First-principles data

w-BN in P63mc by rSCAN (remark: doubtful: it includes the strain energy of another functional's geometry) -> total energy with respect to the P63/mmc structure 86.59 meV per atom
rock-salt HfN in Fm-3m by RPBE (remark: doubtful: it includes the strain energy of another functional's geometry) -> total energy with respect to the P63/mmc structure -21.08 meV per atom